First-principles data

At the GGA-PBEsol level, InGeTe₂ (R3̄m) (ε_biax = +3% in the (0001) plane) shows a V/N of 28 Å³ per atom.